3C-SiC (space group F-43m), interstitial Ti, charge +4, no free-carrier scattering, 1e20 defects/cm³, 300 K, relaxation-time approximation; PBEsol (partly with r2SCAN force constants) + T-matrix and Boltzmann transport (remark: the same calculation in r2SCAN missed its lab check on dopants that give free carriers; the defect's scattering is probably a little low; may not be converged in the phonon mesh; from a small supercell, whose images affect the defect strongly); phonon frequency (below which 50% of the heat is carried): 2.6 THz; phonon mean free path (below which 50% of the heat is carried): 1300 nm
heavily doped SiGe (F-43m) with 3.7% substitution of Ge by C ([C] = 8.7×10²⁰ cm⁻³), non-SOC calculation, ordered alloy host at its undoped r2SCAN lattice constants, periodic neutral impurity array; LAK on r2SCAN geometries (remark: not checked against measurements); energy of the conduction valley at L relative to the band edge (undoped host): 0.451 eV